DFT results

DFT-r2SCAN gives cubic BaPt4Sn12 in Im-3 a free-carrier plasma energy without interband screening of 3.19 eV, a lowest plasmon energy of 13.27 eV, a fraction of incident sunlight absorbed by an opaque specimen of 36 %, a visible light transmittance of a 10 nm film of 21 % and an avg. Im ε_inter for λ from 800 to 2500 nm of 58.